* Nb2Se (space group C2/m): r²SCAN, from the Fermi surface mean plasma energy ħω_p 2.44 eV
* α-bismuth(III) oxide: the Bethe-Salpeter equation (on r²SCAN's bands, from G0W0's gap) calculated energy of the lowest optically active exciton (with Eg from G0W0) 3.48 eV
* Zr3TaN2 (space group R-3m): r2SCAN formation energy -1.2 eV/atom
* Tb2Mg (space group I4/mmm), (105) slab: r2SCAN (remark: perhaps lowered by a distortion) surface energy σ 1.0 J/m^2